DFT results

Crystal	Symmetry	System	Method	Remark	Result
Mo₃Se₄	R3̄m	at the lattice parameters of Bi₃Se₄	SOGGA	-	density of electronic states g(E) within roughly 0.2 eV on either side of the Fermi level 0.826 states/eV per atom
Zr₂Si₃Ge	Amm2	at the lattice parameters of W₂Si₃Ge	DFT (r2SCAN)	-	density of electronic states g(E) within roughly 0.2 eV on either side of the Fermi level 0.501 states/eV per atom
Ta₂MoSe₄Te₂	P3m1	+1.5% isotropic strain within the (0001) plane	optB88-vdW	-	density of electronic states g(E) within roughly 0.2 eV on either side of the Fermi level 0.738 states/eV per atom
BaCdZn2	R3m	-	hybrid DFT (HSE06)	-	density of electronic states g(E) within roughly 0.2 eV on either side of the Fermi level 0.587 states/eV per atom; ⟨v_F⟩ 4.963 10⁵ m/s
NbVB6	Cm	on the lattice of MnVB6	DFT (PBEsol)	-	density of electronic states g(E) within roughly 0.2 eV on either side of the Fermi level 0.152 states/eV per atom
Hf₂Ni₂Au	P4/mbm	-	HISS	-	density of electronic states g(E) within roughly 0.2 eV on either side of the Fermi level 0.320 states/eV per atom
V7Co	Im-3m	-	DFT (PBEsol)	-	density of electronic states g(E) within roughly 0.2 eV on either side of the Fermi level 1.257 states/eV per atom
ScMnGe	P4/nmm	-	MS-PBEl	-	density of electronic states g(E) within roughly 0.2 eV on either side of the Fermi level 0.488 states/eV per atom; spin polarization ratio near the Fermi energy -16.20 %; maximum spin magnetic moment on a single atom 2.361 Bohr magnetons
WIn₈	I4/mmm	-	DFT (r2SCAN)	-	density of electronic states g(E) within roughly 0.2 eV on either side of the Fermi level 0.608 states/eV per atom
Ca₂Pt₄AgSb₃	P4̄m2	-	DFT (r2SCAN)	doubtful	density of electronic states g(E) within roughly 0.2 eV on either side of the Fermi level 0.380 states/eV per atom
AgAuNiSn	P3m1	under 2.5 GPa	HSEsol	-	density of electronic states g(E) within roughly 0.2 eV on either side of the Fermi level 0.258 states/eV per atom; ⟨v_F⟩ 5.819 10⁵ m/s
PtZn₇Ag	Fmm2	-	DFT (PBEsol)	-	density of electronic states g(E) within roughly 0.2 eV on either side of the Fermi level 0.245 states/eV per atom
UNi2In	Fm-3m	-	DFT (PBEsol)	-	density of electronic states g(E) within roughly 0.2 eV on either side of the Fermi level 1.501 states/eV per atom; ⟨v_F⟩ 1.888 10⁵ m/s
Lu₄ZrAg₅	P4/mmm	-	DFT (r2SCAN)	-	density of electronic states g(E) within roughly 0.2 eV on either side of the Fermi level 0.756 states/eV per atom
AsS₂	P3̄m1	-	LDA (VWN)	-	density of electronic states g(E) within roughly 0.2 eV on either side of the Fermi level 0.472 states/eV per atom; ⟨v_F⟩ 4.793 10⁵ m/s
Li₈In	I4/mmm	-	SCAN	doubtful: the k-mesh, or the interpolation on it, may be too coarse	density of electronic states g(E) within roughly 0.2 eV on either side of the Fermi level 0.381 states/eV per atom
RhNi₃Cu₄	I4/mmm	-	DFT (PBEsol)	-	density of electronic states g(E) within roughly 0.2 eV on either side of the Fermi level 1.457 states/eV per atom; spin polarization ratio near the Fermi energy -43.44 %; maximum spin magnetic moment on a single atom 0.437 Bohr magnetons
Co₂AgCuAl₆	P3m1	under 3 GPa	AM05	-	density of electronic states g(E) within roughly 0.2 eV on either side of the Fermi level 0.364 states/eV per atom
NbV₃Mo₂Si₂	Pmm2	uniaxial [010] strain of +1.5%, laterally clamped	DFT (r2SCAN)	-	density of electronic states g(E) within roughly 0.2 eV on either side of the Fermi level 0.613 states/eV per atom; strain energy per atom 4.023 meV atom⁻¹; uniaxial stress (+ tensile, − compressive) 5.982 GPa
Mn3NiSi4	R3	-	rMS-RPBEl	-	density of electronic states g(E) within roughly 0.2 eV on either side of the Fermi level 0.475 states/eV per atom; spin polarization ratio near the Fermi energy -18.35 %; maximum spin magnetic moment on a single atom 0.496 Bohr magnetons
AgAl3	Pmmn	-	DFT (r2SCAN)	-	density of electronic states g(E) within roughly 0.2 eV on either side of the Fermi level 0.280 states/eV per atom
Y₃IrZn₂	P4/mmm	-	DFT-LDA	-	density of electronic states g(E) within roughly 0.2 eV on either side of the Fermi level 0.729 states/eV per atom
Cl	I4/mmm	-	optB88-vdW	-	density of electronic states g(E) within roughly 0.2 eV on either side of the Fermi level 0.461 states/eV per atom; ⟨v_F⟩ 10.99 10⁵ m/s
Bi₃AlO	Pm3̄m	-	mBEEF	-	density of electronic states g(E) within roughly 0.2 eV on either side of the Fermi level 0.596 states/eV per atom